First-principles data

Si(100)-(2×1):OH,H with one OH and one H per dimer and the OH groups aligned along one side of the row, reaction O-H* + O-SiH2Cl* → (O)2SiH2* + HCl (later ligand exchange; following O-H* + SiH2Cl2 → O-SiH2Cl* + HCl; the grafted Si is bonded to one O of the surface), 1.18 nm² cell by RPBE//r2SCAN+rVV10 (remark: not checked against measurements) → overall reaction energy, products separated 0.23 eV, reaction energy ΔE before by-product desorption, products adsorbed 0.41 eV, energy cost of desorbing the gaseous product from the surface -0.18 eV
W (110), bare, reaction butanal → C4H7O* + H* (by C-H scission), 1.13 nm² cell by optB88-vdW//r2SCAN+rVV10 (remark: not checked against measurements) → annealed-surface reaction energy, separated reactants to adsorbed products -2.55 eV
the reaction AlH2(N(CH3)3)* → AlH2* + N(CH3)3* on Al-terminated Al3Ta(110) by RPBE//rev-vdW-DF2 (remark: this method puts whole depositions too far uphill) → reaction energy at infinite separation of the adsorbed species 0.17 eV
the reaction CH2CCH* → CHCCH* + H* on Al-terminated RuAl(100) by optB88-vdW//rev-vdW-DF2 (remark: not checked against measurements) → reaction energy at infinite separation of the adsorbed species 0.48 eV
AlH(CH3)* → AlH* + CH3* on Al-terminated γ-TiAl(110) by rev-vdW-DF2 (remark: this method puts whole depositions too far uphill) → reaction energy at infinite separation of the adsorbed species 0.40 eV
amorphous HfO2 surface bearing 6.7 OH groups per nm², reaction O-H* + HfCpCl3 → O-Hf(C5H5)Cl2* + HCl (HfCpCl3 = trichloro(cyclopentadienyl)hafnium) at a full inhibitor layer of bis(dimethylamino)dimethylsilane (bound by SiMe2(NMe2)2 + H* → SiC4H12N* + C2H7N; 1.7 per nm²), 1.19 nm² cell by r2SCAN+rVV10 (remark: not checked against measurements; one patch of a glass that a learned potential made) → reaction energy to the fully separated products, referenced to the separated reactants 0.88 eV
the reaction CH3NH2* → CH3* + NH2* on Al-terminated θ-CuAl2(001) by RPBE//rev-vdW-DF2 (remark: not checked against measurements) → reaction energy at infinite separation of the adsorbed species -0.95 eV
a-MoO3 with 4.1 OH/nm² (Mo native oxide model), reaction aniline → NHPh* + H* (by N-H scission), 1.46 nm² cell by HSE06-D3(BJ)//r2SCAN+rVV10 (remark: not checked against measurements; its electronic state is in doubt; one patch of a glass that a learned potential made) → E(adsorbed products) − E(separated reactants) -0.54 eV
otherwise H-covered GaN(0001), reaction NH2* + H* → NH3(g) (recombinative desorption) at two neighbouring top atoms (Sc-NH2 and Ga-H), H on three top atoms in four, 1.05 nm² cell by rev-vdW-DF2//r2SCAN+rVV10 (remark: not checked against measurements; the surface rearranged as it relaxed) → overall reaction energy, products separated 2.75 eV, reaction energy ΔE before by-product desorption, products adsorbed 1.32 eV, energy cost of desorbing the gaseous product from the surface 1.43 eV
reaction SiH4* → SiH3* + H* on Ni/Si-terminated NiSi(111) precovered with 1.3 (Cp) per nm², 1.54 nm² cell by r2SCAN+rVV10//rev-vdW-DF2 (remark: not checked against measurements; an adsorbed state may be short-lived) → reaction energy at infinite separation of the adsorbed species -1.48 eV
reaction Si(CH3)(OCH(CH2N(CH3)2)(CH3))* → SiOCH(CH2N(CH3)2)(CH3)* + CH3* on Ni(111) by rev-vdW-DF2 (remark: not checked against measurements) → reaction energy at infinite separation of the adsorbed species 0.28 eV
β-Si3N4(0001) with 6.0 OH/nm² and 6.0 NH/nm², reaction Ru(tmm)(CO)3 → Ru(tmm)(CO)2* + CO (Ru(tmm)(CO)3 = tricarbonyl(trimethylenemethane)ruthenium), 1.50 nm² cell by rev-vdW-DF2//r2SCAN+rVV10 (remark: not checked against measurements; the slab has a lower form) → E(adsorbed products) − E(separated reactants) 0.76 eV, reaction energy to the fully separated products, referenced to the separated reactants 0.95 eV, reaction energy for desorption of the gaseous product 0.19 eV
PF3(a) → PF2(a) + F(a) on the Si-terminated (112) face of the tetragonal polymorph of MoSi2 by RPBE//rev-vdW-DF2 (remark: not checked against measurements) → reaction energy at infinite separation of the adsorbed species -1.53 eV
the reaction CH3NH2* → CH3* + NH2* on N-terminated ε-TaN(10-11) by r2SCAN+rVV10//rev-vdW-DF2 (remark: not checked against measurements) → reaction energy at infinite separation of the adsorbed species -1.59 eV
the reaction H2* + I* → HI* + H* on Mo/N-terminated β-Mo2N(001) by RPBE//rev-vdW-DF2 (remark: not checked against measurements) → reaction energy at infinite separation of the adsorbed species 1.91 eV
otherwise H-covered Si(001)-2×1, with its top three layers of Ge, reaction Cl* + H* → HCl(g) (recombinative desorption) at the two atoms of one dimer (Ge-Cl and Ge-H), 2.36 nm² cell by rev-vdW-DF2//r2SCAN+rVV10 (remark: not checked against measurements) → overall reaction energy, products separated 1.70 eV, reaction energy ΔE before by-product desorption, products adsorbed 1.44 eV, energy cost of desorbing the gaseous product from the surface 0.26 eV